[transition-state theory on ωB97M-V//r²SCAN+rVV10] amorphous Si2N2O surface model with NH2, OH and NH groups at respective areal densities of 1.7, 3.4 and 3.4 nm⁻², reaction O-H* + HfCp(NMe2)3 → O-Hf(NMe2)3* + CpH (HfCp(NMe2)3 = (cyclopentadienyl)tris(dimethylamido)hafnium), supercell area 1.18 nm², p_gas = 10 Pa (remark: r2SCAN+rVV10 missed its lab check on sticking probabilities; its edge-sharing tetrahedra may be unusually reactive; one patch of a glass that a learned potential made; the slab has a lower form; with estimated vibrations): log10 of the net rate per site in s⁻¹, ignoring competing reactions (150 °C) = -4.4, log10 of the net rate per site in s⁻¹, ignoring competing reactions (250 °C) = -4.1, log10 of the net rate per site in s⁻¹, ignoring competing reactions (350 °C) = -4.0, log10 of the net rate per site in s⁻¹, ignoring competing reactions (450 °C) = -3.8
[transition-state theory on optB88-vdW//r²SCAN+rVV10] pristine W(110), reaction Ru(EtCp)2 → Ru(EtCp)* + EtCp* (Ru(EtCp)2 = bis(ethylcyclopentadienyl)ruthenium) at a full inhibitor layer of bis(dimethylamino)dimethylsilane (bound by SiMe2(NMe2)2 → SiC4H12N* + C2H6N*; 1.3 per nm²), supercell area 1.48 nm², p_gas = 10 Pa (remark: not checked against measurements; from a constrained structure, not a true saddle; the inhibitors move aside, over an unknown barrier; with estimated vibrations): log10 of the net rate per site in s⁻¹, ignoring competing reactions (150 °C) = -21.1, log10 of the net rate per site in s⁻¹, ignoring competing reactions (250 °C) = -17.5, log10 of the net rate per site in s⁻¹, ignoring competing reactions (350 °C) = -16.0
[transition-state theory on rev-vdW-DF2//r²SCAN+rVV10] amorphous WO3 slab with a surface OH density of 4.1 per nm², modeling the native oxide on tungsten, reaction O-H* + Ru(EtCp)2 → O-Ru(EtCp)* + EtCpH (Ru(EtCp)2 = bis(ethylcyclopentadienyl)ruthenium) at a full inhibitor layer of butylphosphonic acid (bound by BuPO3H2 + OH* → PC4H10O3* + H2O; 1.4 per nm²), supercell area 1.46 nm², p_gas = 10 Pa (remark: not checked against measurements; an upper limit; assumes that the by-product leaves freely; from a constrained structure, not a true saddle; its electronic state is in doubt; one patch of a glass that a learned potential made; the final products' energy is unknown; with estimated vibrations): log10 of the net rate per site in s⁻¹, ignoring competing reactions (150 °C) = -7.7, log10 of the net rate per site in s⁻¹, ignoring competing reactions (250 °C) = -6.5, log10 of the net rate per site in s⁻¹, ignoring competing reactions (350 °C) = -5.7
[transition-state theory on optB88-vdW//r²SCAN+rVV10] amorphous Si3N4 with 4.3 NH2 and 4.3 NH per nm², reaction CoCp(CO)2 → CoC7H5O2* (in which the surface's Si-N bond parts; CoCp(CO)2 = dicarbonyl(cyclopentadienyl)cobalt), 1.16 nm² cell, gas at 10 Pa (remark: r2SCAN+rVV10 missed its lab check on sticking probabilities; its edge-sharing tetrahedra may be unusually reactive; one patch of a glass that a learned potential made; the product can fall back, so it assumes a further step that takes 1 s; the slab has a lower form; with estimated vibrations): log10 of the net rate per site in s⁻¹, ignoring competing reactions (150 °C) = -11.1, log10 of the net rate per site in s⁻¹, ignoring competing reactions (250 °C) = -9.5, log10 of the net rate per site in s⁻¹, ignoring competing reactions (350 °C) = -9.4, log10 of the net rate per site in s⁻¹, ignoring competing reactions (450 °C) = -10.2
[transition-state theory on rev-vdW-DF2//r²SCAN+rVV10] amorphous Al2O3 surface bearing 7.2 OH groups per nm², reaction O-H* + RuO4 → O-RuO3(OH)*, supercell area 1.11 nm², p_gas = 10 Pa (remark: this method missed its lab check on sticking probabilities; includes a surface proton's move; one patch of a glass that a learned potential made; other bonds change too; the product can fall back, so it assumes a further step that takes 1 s; the slab has a lower form; with estimated vibrations): log10 of the net rate per site in s⁻¹, ignoring competing reactions (150 °C) = -16.2, log10 of the net rate per site in s⁻¹, ignoring competing reactions (250 °C) = -15.7, log10 of the net rate per site in s⁻¹, ignoring competing reactions (350 °C) = -15.4, log10 of the net rate per site in s⁻¹, ignoring competing reactions (450 °C) = -15.1
[transition-state theory on HSE06-D3(BJ)//r²SCAN+rVV10] wurtzite CoO(0001) with 5.7 bridging OH per nm² (a model of cobalt's native oxide), reaction Mo(CO)6 → Mo(CO)5* + CO, 1.40 nm² cell, gas at 10 Pa (remark: r2SCAN+rVV10 missed its lab check on sticking probabilities): log10 of the net rate per site in s⁻¹, ignoring competing reactions (150 °C) = -10.6, log10 of the net rate per site in s⁻¹, ignoring competing reactions (250 °C) = -8.7, log10 of the net rate per site in s⁻¹, ignoring competing reactions (350 °C) = -7.5, log10 of the net rate per site in s⁻¹, ignoring competing reactions (450 °C) = -6.5
[transition-state theory on ωB97M-V//r²SCAN+rVV10] amorphous SiO2 surface bearing 4.1 OH groups per nm², reaction [CHO2]* + Ru(tmm)(CO)3 → [CHO2]Ru(tmm)(CO)2* + CO (Ru(tmm)(CO)3 = tricarbonyl(trimethylenemethane)ruthenium) at a full inhibitor layer of HCOOH (bound by HCOOH + OH* → CHO2* + H2O; 4.1 per nm²), less one molecule per cell,, supercell area 1.45 nm², p_gas = 10 Pa (remark: not checked against measurements; an unconfirmed saddle; one patch of a glass that a learned potential made; the slab has a lower form; with estimated vibrations): log10 of the net rate per site in s⁻¹, ignoring competing reactions (150 °C) = -14.2, log10 of the net rate per site in s⁻¹, ignoring competing reactions (250 °C) = -11.8, log10 of the net rate per site in s⁻¹, ignoring competing reactions (350 °C) = -10.2
[transition-state theory on optB88-vdW//r²SCAN+rVV10] amorphous MoO3 with 4.1 OH per nm² (a model of molybdenum's native oxide), reaction O-[C3H9Si]* + HfCl4 → O-HfCl3* + [C3H9Si]Cl at a full inhibitor layer of (dimethylamino)trimethylsilane (bound by SiMe3(NMe2) + H* → SiC3H9* + C2H7N; 2.7 per nm²), 1.46 nm² cell, gas at 10 Pa (remark: not checked against measurements; an unconfirmed saddle; one patch of a glass that a learned potential made; with estimated vibrations): log10 of the net rate per site in s⁻¹, ignoring competing reactions (150 °C) = -6.4, log10 of the net rate per site in s⁻¹, ignoring competing reactions (250 °C) = -5.3, log10 of the net rate per site in s⁻¹, ignoring competing reactions (350 °C) = -4.6
[transition-state theory on rev-vdW-DF2//r²SCAN+rVV10] silicon (100)-(2×1) surface in which every dimer carries one NH2 group and one hydrogen atom (NH2 always on the same side of the row), reaction Si-H* + SiMe3(NMe2) → Si-NMe2* + SiHMe3 (SiMe3(NMe2) = (dimethylamino)trimethylsilane), supercell area 1.18 nm², p_gas = 10 Pa (remark: this method missed its lab check on sticking probabilities; a higher saddle may lie on the way; an unconfirmed saddle; from a constrained structure, not a true saddle; with estimated vibrations): log10 of the net rate per site in s⁻¹, ignoring competing reactions (150 °C) = -16.2, log10 of the net rate per site in s⁻¹, ignoring competing reactions (250 °C) = -13.8, log10 of the net rate per site in s⁻¹, ignoring competing reactions (350 °C) = -12.2, log10 of the net rate per site in s⁻¹, ignoring competing reactions (450 °C) = -11.0
[transition-state theory on optB88-vdW//r²SCAN+rVV10] bare TiN(100) slab, reaction [C4H7O]* + HfCl4 → Cl* + [C4H7O]HfCl3* at a full inhibitor layer of butanal (bound by butanal → C4H7O* + ½ H2; 5.6 per nm²), less one molecule per cell,, supercell area 1.78 nm², p_gas = 10 Pa (remark: not checked against measurements; from a constrained structure, not a true saddle; in the adsorbed product the ligand only bridges to the surface; the rate leaves out the wait in a deeper state, so may be far too fast; the top may be a constrained point on the way into the layer; with estimated vibrations): log10 of the net rate per site in s⁻¹, ignoring competing reactions (150 °C) = 2.6, log10 of the net rate per site in s⁻¹, ignoring competing reactions (250 °C) = 2.0, log10 of the net rate per site in s⁻¹, ignoring competing reactions (350 °C) = 1.4
[transition-state theory on optB88-vdW//r²SCAN+rVV10] pristine Ru(0001), reaction Hf(OtBu)4 → C16H35HfO4* + H* (by C-H scission; Hf(OtBu)4 = tetrakis(tert-butoxo)hafnium) at a full inhibitor layer of butanethiol (bound by BuSH → C4H9S* + ½ H2; 5.7 per nm²), less one molecule per cell,, supercell area 1.57 nm², p_gas = 10 Pa (remark: not checked against measurements; assumes that the H is carried off; with estimated vibrations): log10 of the net rate per site in s⁻¹, ignoring competing reactions (150 °C) = -16.2, log10 of the net rate per site in s⁻¹, ignoring competing reactions (250 °C) = -14.2, log10 of the net rate per site in s⁻¹, ignoring competing reactions (350 °C) = -12.8
[transition-state theory on r²SCAN+rVV10] (2×1)-O/Mo(110) with 1/2 ML of O at 3-fold sites, reaction aniline → NHPh* + H* (by N-H scission, with the H going to the surface's O), supercell area 1.12 nm², p_gas = 10 Pa (remark: this method missed its lab check on sticking probabilities; the product can fall back, so it assumes a further step that takes 1 s; with estimated vibrations): log10 of the net rate per site in s⁻¹, ignoring competing reactions (150 °C) = -4.0, log10 of the net rate per site in s⁻¹, ignoring competing reactions (250 °C) = -4.9, log10 of the net rate per site in s⁻¹, ignoring competing reactions (350 °C) = -6.4, log10 of the net rate per site in s⁻¹, ignoring competing reactions (450 °C) = -7.5
[transition-state theory on optB88-vdW//r²SCAN+rVV10] bare Cu(111), reaction Hf(NEtMe)4 → C12H31HfN4* + H* (by C-H scission; Hf(NEtMe)4 = tetrakis(ethylmethylamido)hafnium) at a full inhibitor layer of pyridine (bound by pyridine → C5H4N* + ½ H2; 4.7 per nm²), less one molecule per cell,, 1.48 nm² cell, gas at 10 Pa (remark: not checked against measurements; assumes that the H is carried off; with estimated vibrations): log10 of the net rate per site in s⁻¹, ignoring competing reactions (150 °C) = -11.6, log10 of the net rate per site in s⁻¹, ignoring competing reactions (250 °C) = -10.2, log10 of the net rate per site in s⁻¹, ignoring competing reactions (350 °C) = -9.2
[transition-state theory on optB88-vdW//r²SCAN+rVV10] amorphous TiO2 with 4.1 OH per nm², reaction O-H* + MoO2Cl2 → O-MoO2Cl* + HCl at a full inhibitor layer of (dimethylamino)trimethylsilane (bound by SiMe3(NMe2) + H* → SiC3H9* + C2H7N; 3.4 per nm²), less one molecule per cell,, 1.46 nm² cell, gas at 10 Pa (remark: not checked against measurements; one patch of a glass that a learned potential made; with estimated vibrations): log10 of the net rate per site in s⁻¹, ignoring competing reactions (250 °C) = 0.4, log10 of the net rate per site in s⁻¹, ignoring competing reactions (400 °C) = 0.0, log10 of the net rate per site in s⁻¹, ignoring competing reactions (550 °C) = -0.3
[transition-state theory on optB88-vdW//r²SCAN+rVV10] adsorbate-free Si0.5Ge0.5(100) with p(2×2) dimer buckling, reaction SiHCl3 → SiHCl2* + Cl*, supercell area 1.22 nm², p_gas = 10 Pa (remark: r2SCAN+rVV10 missed its lab check on sticking probabilities; a lower path may exist; one random arrangement of the alloy): log10 of the net rate per site in s⁻¹, ignoring competing reactions (150 °C) = 0.4, log10 of the net rate per site in s⁻¹, ignoring competing reactions (250 °C) = 0.3, log10 of the net rate per site in s⁻¹, ignoring competing reactions (350 °C) = 0.2, log10 of the net rate per site in s⁻¹, ignoring competing reactions (450 °C) = 0.1
[transition-state theory on rev-vdW-DF2//r²SCAN+rVV10] bare TiSi2 (C54) (001), reaction Hf(NMe2)4 → Hf(NMe2)3* + NMe2* (Hf(NMe2)4 = tetrakis(dimethylamido)hafnium) at a full inhibitor layer of trimethoxy(propyl)silane (bound by Si(nPr)(OMe)3 → SiC5H13O2* + CH3O*; 1.3 per nm²), less one molecule per cell,, supercell area 1.57 nm², p_gas = 10 Pa (remark: not checked against measurements; the product can fall back, so it assumes a further step that takes 1 s; the slab has a lower form; with estimated vibrations): log10 of the net rate per site in s⁻¹, ignoring competing reactions (150 °C) = -1.8, log10 of the net rate per site in s⁻¹, ignoring competing reactions (250 °C) = -1.2, log10 of the net rate per site in s⁻¹, ignoring competing reactions (350 °C) = -0.8
[transition-state theory on HSE06-D3(BJ)//r²SCAN+rVV10] m-ZrO2(-111) hydroxylated with 4.5 bridging OH nm⁻², reaction Hf(NO3)4 → Hf(NO3)3* + NO3*, supercell area 1.33 nm², p_gas = 10 Pa (remark: r2SCAN+rVV10 missed its lab check on sticking probabilities; a higher saddle may lie on the way; includes a rearrangement of the surface; the adsorbed molecule has a nearly broken bond; the product can fall back, so it assumes a further step that takes 1 s): log10 of the net rate per site in s⁻¹, ignoring competing reactions (150 °C) = -1.9, log10 of the net rate per site in s⁻¹, ignoring competing reactions (250 °C) = -1.4, log10 of the net rate per site in s⁻¹, ignoring competing reactions (350 °C) = -1.1, log10 of the net rate per site in s⁻¹, ignoring competing reactions (450 °C) = -0.9
[transition-state theory on rev-vdW-DF2//r²SCAN+rVV10] non-crystalline RuO2 skin on Ru(0001) carrying 3.8 OH groups per nm² (native oxide of ruthenium, modelled), reaction [C2H3O2]* + Ru(tmm)(CO)3 → [C2H3O2]Ru(tmm)(CO)2* + CO (Ru(tmm)(CO)3 = tricarbonyl(trimethylenemethane)ruthenium) at a full inhibitor layer of acetic acid (bound by AcOH + OH* → C2H3O2* + H2O; 3.8 per nm²), supercell area 1.57 nm², p_gas = 10 Pa (remark: not checked against measurements; an unconfirmed saddle; its electronic state is in doubt; one patch of a glass that a learned potential made; with estimated vibrations): log10 of the net rate per site in s⁻¹, ignoring competing reactions (150 °C) = -16.5, log10 of the net rate per site in s⁻¹, ignoring competing reactions (250 °C) = -13.6, log10 of the net rate per site in s⁻¹, ignoring competing reactions (350 °C) = -11.6
[transition-state theory on r²SCAN+rVV10] amorphous Ta2O5 surface bearing 4.7 OH groups per nm², reaction Ru(acac)2(CO)2 → Ru(acac)(CO)2* + acac* (Ru(acac)2(CO)2 = bis(acetylacetonato)dicarbonylruthenium), supercell area 1.27 nm², p_gas = 10 Pa (remark: this method missed its lab check on sticking probabilities; crowded by its periodic images; from a constrained structure, not a true saddle; one patch of a glass that a learned potential made; the product can fall back, so it assumes a further step that takes 1 s; the slab has a lower form; with estimated vibrations): log10 of the net rate per site in s⁻¹, ignoring competing reactions (150 °C) = -15.4, log10 of the net rate per site in s⁻¹, ignoring competing reactions (250 °C) = -13.9, log10 of the net rate per site in s⁻¹, ignoring competing reactions (350 °C) = -14.4, log10 of the net rate per site in s⁻¹, ignoring competing reactions (450 °C) = -14.7
[transition-state theory on rev-vdW-DF2//r²SCAN+rVV10] bare Pt(111), reaction Mo(NMe2)4 → Mo(NMe2)3* + NMe2* (Mo(NMe2)4 = tetrakis(dimethylamido)molybdenum), 1.07 nm² cell, gas at 10 Pa (remark: this method missed its lab check on sticking probabilities; a higher saddle may lie on the way; crowded by its periodic images; its electronic state is in doubt; other bonds change too; the product can fall back, so it assumes a further step that takes 1 s): log10 of the net rate per site in s⁻¹, ignoring competing reactions (150 °C) = 0.3, log10 of the net rate per site in s⁻¹, ignoring competing reactions (250 °C) = 0.6, log10 of the net rate per site in s⁻¹, ignoring competing reactions (350 °C) = 0.8, log10 of the net rate per site in s⁻¹, ignoring competing reactions (450 °C) = 0.9
[transition-state theory on optB88-vdW//r²SCAN+rVV10] amorphous HfO2 surface bearing 6.7 OH groups per nm², reaction Hf(NMe2)4 → HfC8H24N4(H)* (in which the surface's O-H bond parts, with what it took from the surface in brackets; Hf(NMe2)4 = tetrakis(dimethylamido)hafnium) at a full inhibitor layer of ethanol (bound by EtOH + OH* → C2H5O* + H2O; 5.9 per nm²), less one molecule per cell,, supercell area 1.19 nm², p_gas = 10 Pa (remark: not checked against measurements; a product has no bond to the surface, and might desorb; one patch of a glass that a learned potential made; the product can fall back, so it assumes a further step that takes 1 s; with estimated vibrations): log10 of the net rate per site in s⁻¹, ignoring competing reactions (150 °C) = -17.2, log10 of the net rate per site in s⁻¹, ignoring competing reactions (250 °C) = -17.9, log10 of the net rate per site in s⁻¹, ignoring competing reactions (350 °C) = -18.4